Calculated properties

Ru/Si-terminated CsCl-structured RuSi(110) with adsorbed cyclo[C(CH2CH3)(SiI)CHCHCHCH]
functional: RPBE//rev-vdW-DF2
remark: the same calculation in rev-vdW-DF2 missed its lab check
E_form using CH4, SiH4, HI and H2 gases as references: 7.41 eV

the reaction Mo(CO)6* → Mo(CO)5* + CO* on Si-terminated tetragonal MoSi2(112)
functional: harmonic transition-state theory on RPBE//rev-vdW-DF2
base-10 logarithm of the per-site reverse rate constant in s⁻¹ at 300 °C and unit coverages: -1.0
log10 of the reactive uptake coefficient per gas-surface collision at T = 300 °C: -22.4

hydroxylated monoclinic ZrO2(-111), with 4.5 bridging OH per nm², carrying the product of O-H* + Ru(tmm)(CO)3 → O-Ru(CO)3(tmm·H)*, reaction Ru(CO)3(tmm·H)* + H2 → Ru(CO)2(tmm·H)(H2)* + CO, 1.33 nm² cell, gas at 10 Pa
functional: transition-state theory on r2SCAN+rVV10
remark: not checked against measurements; a lower path may exist; the ligand could probably leave far faster unaided
Arrhenius activation energy of the surface reaction starting from the adsorbed state at 250 °C: 0.97 eV
base-10 logarithm of the Arrhenius A factor for reaction from the adsorbed precursor state in s⁻¹ at 250 °C: 14.2
base-10 logarithm of the unimolecular rate constant from the adsorbed state in s⁻¹ at 250 °C: 4.8
log10 of the reverse rate constant in s⁻¹ at 250 °C: 12.7
log10 of the probability of reaction per gas-surface collision at 250 °C: -9.6

fluorite CaF2, Y_Ca, in its lowest form at each charge
functional: DFT-HSE06
remark: not checked against measurements
charge-state +1 relaxation volume, Fermi level pinned to the valence band edge: -0.5 Å^3
Ω_rel for q = +1 with E_F at the conduction-band minimum: 11.7 Å^3
∂E^f/∂ε_biax, (001) plane, tensile ε > 0, q = +1, E_F = VBM: 4 meV/%
∂E_form/∂ε for [110] uniaxial loading with free lateral relaxation, tensile strain positive, charge +1, Fermi energy at the VBM: 1 meV/%

gas-phase dissociative ionization e⁻ + Ru(cod)(CO)2 → Ru(cod)(CO) + CO⁺ + 2 e⁻, cod: 1,5-cyclooctadiene
functional: PBE0-D3(BJ)//ωB97X-D3(BJ)
remark: not checked against measurements
thermodynamic threshold energy at 0 K: 15.85 eV

SiH2CH2CHCH2(ads) → CH2CHCH2(ads) + SiH2(ads) on mixed-terminated (Co/Si) CoSi2(110)
functional: rev-vdW-DF2
remark: not checked against measurements
energy change of the surface reaction, each species adsorbed on its own: 0.41 eV

the reaction TiF2* → TiF* + F* on Al-terminated γ-TiAl(110)
functional: r2SCAN+rVV10//rev-vdW-DF2
remark: the same calculation in rev-vdW-DF2 missed its lab check; the energy of spin polarization is rev-vdW-DF2's; the slab's lower magnetic state isn't used
E_a from the adsorbed reactant: 1.35 eV

high-pressure monoclinic NbS3, r2SCAN structure, axes b < a < c
functional: DFT-PBEsol
remark: without dispersion, so weakly bound layers or chains may lie too far apart
resistivity scaling figure of merit ρλ (constant-λ approximation, from orientation-averaged σ): 66.7 ×10⁻¹⁶ Ω m²

reaction Cu(dmap)2* → Cu(CH3N(CH3)CH2CH(CH2)O)(dmap)* + H* on Al-terminated θ-CuAl2(001) precovered with 15.9 Al per nm², 1.83 nm² cell, dmap: 1-dimethylamino-2-propoxide
functional: harmonic transition-state theory on optB88-vdW//rev-vdW-DF2
remark: the same calculation in rev-vdW-DF2 missed its lab check on clean surfaces' barriers; the surface itself rearranges; only an estimate, as no saddle converged; may be too fast, as any rise to the separated fragments isn't counted
log10 of the reactive uptake coefficient per gas-surface collision at T = 300 °C: 0.0

AlN(10-10), with one NH2 on each top Al and one H on each top N, band of the symmetric N-H stretch of weakly hydrogen-bonded NH2 bonded to Al (6 modes per cell), 0.9 nm² cell
functional: r2SCAN+rVV10
position of the band's lowest-lying mode in the harmonic approximation: 3439 cm⁻¹
harmonic vibrational frequency of the band's highest mode: 3455 cm⁻¹

gas-phase reaction CoCl2 + HI → CoClI + HCl
functional: collision-limit rate theory on PBE0-D3(BJ)//ωB97X-D3(BJ)
remark: the same calculation in ωB97M-V missed its lab check on rates; no saddle was found, and the real rate may be far lower
upper limit to log₁₀ k at 100 °C (high-pressure limit, k in cm³ molecule⁻¹ s⁻¹): -9.6
upper limit to log₁₀ k at 200 °C (high-pressure limit, k in cm³ molecule⁻¹ s⁻¹): -9.5
upper limit to log₁₀ k at 300 °C (high-pressure limit, k in cm³ molecule⁻¹ s⁻¹): -9.5
upper limit to log₁₀ k at 400 °C (high-pressure limit, k in cm³ molecule⁻¹ s⁻¹): -9.4

aqueous cleavage of the Al-O bond of [AlF2(H2O)3-OH2]⁺ by water, 3 further explicit waters, in pure water, water exchange
functional: DLPNO-CCSD(T)/CBS//B3LYP-D4 plus ωB97M-V/SMD solvation
remark: this method missed its lab check; the change with temperature is unreliable; ωB97M-V's barriers on metals are below measured ones
log10 k (Eyring, per bond, k in s⁻¹, 80 °C, pure water): 6.8
log10 k (Eyring, per bond, k in s⁻¹, 160 °C, pure water): 6.3

Al(CH3)F2 on the (110) surface of molybdenum
functional: RPBE//rev-vdW-DF2
remark: the same calculation in rev-vdW-DF2 missed its lab check; some starts fell apart, so it may be short-lived
adsorption energy E_ads (negative = bound): -1.07 eV
ΔE_f [Al(s), CH4(g), HF(g), H2(g) reference]: -2.95 eV

free-standing (110) slab of tetragonal (P42/nmc) HfO2 with 6 cation layers, indexed on a 3.6 × 3.6 × 5.2 Å cell, with 1 × (O replaced by 2 Cl) on each face per 26 Å² cell
functional: r2SCAN+rVV10
remark: not checked against measurements; the film left that phase as it relaxed, and what it became depends on the search
excess stress per surface in the direction of the 5.04 Å cell edge (positive values tensile): -5.54 N/m
excess in-plane normal force per unit width per face perpendicular to the 5.04 Å cell edge (positive in tension): -3.20 N/m
magnitude of the excess stress σ_xy per face (x along the 5.04 Å cell edge): 1.04 N/m

C in place of one N atom in the top plane of the N-terminated ε-TaN(10-11) surface
functional: BEEF-vdW on rescaled rev-vdW-DF2 geometries
remark: the same calculation in rev-vdW-DF2 missed its lab check on pure metals
substitution energy (C taken from gaseous CH4 minus 2 H2, N returned to gaseous NH3 minus 3/2 H2): 2.65 eV

a-InGaZnO (In:Ga:Zn = 1:1:2), O atom (bonded to 1 Ga and 2 Zn; to 2 Ga and 1 Zn without the defect; 3.53 Å from the defect) at an O vacancy (charge 0; the missing O was bonded to 2 Ga and 1 Zn; nearest metals Ga at 1.4 Å, Ga at 1.4 Å, Zn at 2.1 Å, In at 3.1 Å and Zn at 3.2 Å)
functional: HSE06 on r2SCAN geometries
remark: such values missed their lab check; a learned potential made the glass
¹⁷O quadrupolar coupling constant C_Q: -4.42 MHz

amorphous InGaZnO4 (cooled at 3 K/ps), O atom (bonded to 1 In, 2 Ga and 1 Zn; 2.79 Å from the defect) at an O vacancy holding one H (charge +1; as H on metal; the missing O was bonded to 1 In, 1 Ga and 2 Zn; nearest metals Ga at 1.9 Å, Zn at 2.1 Å, Zn at 2.5 Å, In at 2.6 Å and Ga at 3.5 Å)
functional: HSE06 on r2SCAN geometries
remark: such values missed their lab check; a learned potential made the glass
¹⁷O quadrupolar coupling constant C_Q: -3.80 MHz

AlN (wurtzite), Zn content 16.7% and Si content 16.7% of cation sites, (0001) film at +1% biaxial strain, one quasi-random Al32Zn8Si8N48 cell
functional: r2SCAN+rVV10
mean Born effective charge of Al, ⊥ c: 2.59 e
average Born effective charge of Al, ∥ c: 2.74 e
mean Born effective charge of Zn, ⊥ c: 1.81 e
average Born effective charge of Zn, ∥ c: 1.93 e
mean Born effective charge of Si, ⊥ c: 3.13 e
average Born effective charge of Si, ∥ c: 3.21 e

InP (F-43m), in compression along [110], other stresses relaxed
functional: DFT-r2SCAN
remark: past the first instability in r2SCAN
compressive load per unit instantaneous area at 21% axial shortening: 20.2 GPa
compressive load per unit instantaneous area at 22% axial shortening: 14.5 GPa

amorphous In-Ga-Zn oxide (In:Ga:Zn = 1:1:4), Zn atom (neighbours O at 1.93, 1.93 and 2.04 Å; nearest metal Zn at 2.95 Å; 1.99 Å from the defect) at an O vacancy (charge +1; the missing O was bonded to 2 In and 2 Zn; nearest metals In at 1.7 Å, Zn at 2.0 Å, Zn at 2.3 Å, Ga at 3.0 Å and In at 3.1 Å)
functional: DFT-r2SCAN
remark: not checked against measurements; a learned potential made the glass; the isotropic part lacks core polarization; this form is never the stable one in HSE06
Fermi contact term a_iso for ⁶⁷Zn: 66.7 MHz
zinc-67 principal hyperfine parameter A of smallest magnitude: 60.5 MHz
principal ⁶⁷Zn hyperfine coupling constant of intermediate magnitude: 61.7 MHz
principal ⁶⁷Zn HFCC (largest in magnitude): 77.9 MHz

hexagonal La2O3 (P-3m1), vacancy of La, net spin 0 μB at charge -1 and 1 μB at charge -2, in a metastable form at charge -2
functional: DD-r2SCAN
remark: a lower electronic state was found; one charge is never the lowest (negative U); one vibration describes it poorly; such values missed their lab check
dimensionless Huang–Rhys coupling constant S for the defect relaxing in charge state -1 from its charge -2 geometry: 45
effective vibrational quantum ħΩ at charge -1 along the generalized coordinate Q between charge states -1 and -2: 62 meV
dimensionless Huang–Rhys coupling constant S for the defect relaxing in charge state -2 from its charge -1 geometry: 140
effective vibrational quantum ħΩ at charge -2 along the generalized coordinate Q between charge states -1 and -2: 24 meV

gaseous [(LiH)2]⁺, doublet, cation of: lithium hydride dimer
functional: ωB97X-D3(BJ)
energy of zero-point vibrations: 0.277 eV

amorphous SiBCN with 8% H (modelled as Si28B24N54C8H10), reaction Si-N + H2 → Si-H + H-N of one molecule with one Si-N bond, at one 1.9 Å bond picked for a low product, with the attacked Si bonded to 3 N and 1 C, and the leaving N to 1 B and 2 Si at angles of 103° and 154° to the bond
functional: transition-state theory on r2SCAN+rVV10
remark: not checked against measurements; the glass is a bond-switching model; other bonds change too; rough, as the saddle's unstable mode wasn't resolved; no tunnelling or back reaction
log10 prefactor (s⁻¹, incl. ZPE term, 25 °C): 13.5
log10 prefactor (s⁻¹, incl. ZPE term, 400 °C): 13.3
log10 prefactor (s⁻¹, incl. ZPE term, 900 °C): 13.2

polar orthorhombic (Pca21) ZrO2 with Gd on 6.25% of the cation sites and compensating vacancies on 1.56% of the O sites, (001) film at +3% biaxial strain, one quasi-random Zr30Gd2O63 cell, uniform polarization reversal with the polar and spacer layers swapping roles
functional: r2SCAN+rVV10
anion switching displacement relative to the cations (mean): 0.444 angstrom
path-averaged effective charge of an anion: -1.85 e